Computed values

- Pca2_1 HfO₂ (110) slab in vacuum (8 cation layers), polar axis along c, 4 H₂O adsorbed on each surface per 36 Å² cell: r2SCAN on r2SCAN+rVV10 geometries (remark: not checked against measurements; some molecules are loosely bound and turn easily; sensitive to the arrangement of H) vacuum-level difference ΔE_vac between the two sides (absolute value) 0.00 eV
- a free-standing (001) film of 6 cation layers cut from brookite (Pbca) TiO2, indexed on a 9.2 × 5.4 × 5.1 Å cell, with 5 HF taken up on each face per 50 Å² cell: r2SCAN on r2SCAN+rVV10 geometries (remark: not checked against measurements; some molecules are loosely bound and turn easily; sensitive to the arrangement of H) vacuum-level difference ΔE_vac between the two sides (absolute value) 0.00 eV
- a free-standing (010) film of 6 cation layers cut from polar orthorhombic (Pca21) Hf0.5Zr0.5O2, polar axis c, Hf and Zr in alternate planes, with 1 HCl taken up on each face per 27 Å² cell: HSE06 on r2SCAN+rVV10 geometries (remark: not checked against measurements; sensitive to the arrangement of H) vacuum-level difference ΔE_vac between the two sides (absolute value) 0.00 eV, shift in bulk-based ionization potential from the bare-slab value (averaged over both surfaces) 0.57 eV
- a free-standing (010) film of 6 cation layers cut from polar orthorhombic (Pca21) ZrO2, polar axis c, with 2 H2O taken up on each face per 27 Å² cell: HSE06 on r2SCAN+rVV10 geometries (remark: not checked against measurements; sensitive to the arrangement of H) vacuum-level difference ΔE_vac between the two sides (absolute value) 0.00 eV, shift in bulk-based ionization potential from the bare-slab value (averaged over both surfaces) -0.41 eV
- substrate-free film of 10 cation layers cut parallel to (112̄0) from a wurtzite-type AlN crystal (P63mc), 27 Å² surface cell, 3 H₂O added to each of the top and bottom faces: LDA on r2SCAN+rVV10 geometries (remark: not checked against measurements; sensitive to the arrangement of H) vacuum-level difference ΔE_vac between the two sides (absolute value) 0.00 eV
- a free-standing (01-12) film of 8 cation layers cut from α (corundum, R-3c) Al2O3, indexed on a 4.8 × 4.8 × 13.0 Å cell, with 1 HF taken up on each face per 24 Å² cell: r2SCAN+rVV10 (remark: not checked against measurements; sensitive to the arrangement of H) vacuum-level difference ΔE_vac between the two sides (absolute value) 0.00 eV, shift in bulk-based ionization potential from the bare-slab value (averaged over both surfaces) 1.41 eV
- unsupported 8-cation-layer slab model of the (110) surface of cubic fluorite CeO₂ (Fm-3m), 42 Å² surface cell, 2 H₂O added to each of the top and bottom faces: r2SCAN+rVV10 (remark: not checked against measurements; sensitive to the arrangement of H) vacuum-level difference ΔE_vac between the two sides (absolute value) 0.01 eV, shift in bulk-based ionization potential from the bare-slab value (averaged over both surfaces) 0.26 eV
- (100)-cut slab of B1-MgO (Fm-3m) with 8 cationic layers and vacuum on both sides, double-sided adsorption, 4 HF per side per (2×2) cell of 35 Å²: r2SCAN on r2SCAN+rVV10 geometries (remark: not checked against measurements; it may have no barrier to the lower form; sensitive to the arrangement of H; only metastable) vacuum-level difference ΔE_vac between the two sides (absolute value) 2.38 eV
- substrate-free film of 10 cation layers cut parallel to (112̄0) from a wurtzite-type ZnO crystal (P63mc), 29 Å² surface cell, 3 HF added to each of the top and bottom faces: r2SCAN on r2SCAN+rVV10 geometries (remark: not checked against measurements; sensitive to the arrangement of H) vacuum-level difference ΔE_vac between the two sides (absolute value) 0.00 eV
- free-standing (0001) film of 4 cation layers cut from hexagonal (P-3m1) La2O3, planes indexed in a 3.9 × 3.9 × 6.1 Å lattice, (2×2) surface mesh, loading of 7 H₂O/53 Å² on each face: r2SCAN+rVV10 (remark: not checked against measurements; the film left that phase as it relaxed, and what it became depends on the search; the phase may yet survive in DFT; some molecules are loosely bound and turn easily; sensitive to the arrangement of H) vacuum-level difference ΔE_vac between the two sides (absolute value) 0.00 eV
- isolated slab of 6 cation layers cleaved from bulk rutile SnO₂ (P42/mnm) along the (100) plane, double-sided adsorption, 2 HCl per side per (2×1) cell of 30 Å²: r2SCAN+rVV10 (remark: not checked against measurements; sensitive to the arrangement of H) vacuum-level difference ΔE_vac between the two sides (absolute value) 0.00 eV, shift in bulk-based ionization potential from the bare-slab value (averaged over both surfaces) -0.02 eV